First-principles data

r²SCAN predicts that AuAg₇Si₂O₈ (No. 1) (remark: no self-trapped carrier was found) has a self-trapping energy of the electron polaron of 0.00 eV.

r²SCAN gives Bi₇Ge₆SbO₂₄ (No. 146) a self-trapping energy of the electron polaron of 0.50 eV and a depth of the electron polaron state below the conduction band minimum of 2.45 eV.

r²SCAN predicts that YNbO4 (I41/amd) has a self-trapping energy of the electron polaron of 0.58 eV, a depth of the electron polaron state below the conduction band minimum of 1.80 eV and an E_CBM − E_level for an electron self-trapped on niobium of 1.80 eV.

r²SCAN predicts that Zn₈B₁₂O₂₅ (No. 215) has a self-trapping energy of the electron polaron of 0.93 eV, a depth of the electron polaron state below the conduction band minimum of 1.96 eV and an E_CBM − E_level for an electron self-trapped on zinc of 1.96 eV.

r²SCAN gives Li2WO4 (R-3) a self-trapping energy of the electron polaron of 1.08 eV, a depth of the electron polaron state below the conduction band minimum of 2.41 eV and an E_CBM − E_level for an electron self-trapped on tungsten of 2.41 eV.

r²SCAN gives Cs4KSnWO3F9 (Pm) a self-trapping energy of the electron polaron of 1.62 eV, a depth of the electron polaron state below the conduction band minimum of 3.65 eV and an energy gain from electron self-localization on a metal or metalloid atom of 1.62 eV.

r²SCAN gives W₂LuCsO₈ (No. 164) a self-trapping energy of the electron polaron of 0.80 eV, a depth of the electron polaron state below the conduction band minimum of 2.29 eV and an E_CBM − E_level for an electron self-trapped on tungsten of 2.29 eV.

r²SCAN predicts that K₅Mo₃O₁₂H (No. 2) has a self-trapping energy of the electron polaron of 1.12 eV, a depth of the electron polaron state below the conduction band minimum of 2.30 eV and an E_CBM − E_level for an electron self-trapped on molybdenum of 2.30 eV.

r2SCAN+rVV10 gives VO(AsO4) (P21/c) a self-trapping energy of the electron polaron of 0.72 eV, a depth of the electron polaron state below the conduction band minimum of 1.51 eV and an energy gain from electron self-localization on a metal or metalloid atom of 0.72 eV.

r²SCAN gives Be₃Ac₄O₉ (No. 4) a self-trapping energy of the electron polaron of 0.29 eV and a depth of the electron polaron state below the conduction band minimum of 1.51 eV.

r2SCAN+rVV10 gives V2O5 (P4/nmm) (remark: no self-trapped carrier was found) a self-trapping energy of the electron polaron of 0.00 eV.

r²SCAN predicts that AlBiTeO₆ (No. 149) has a self-trapping energy of the electron polaron of 0.79 eV, a depth of the electron polaron state below the conduction band minimum of 2.16 eV and an energy gain from electron self-localization on a metal or metalloid atom of 0.79 eV.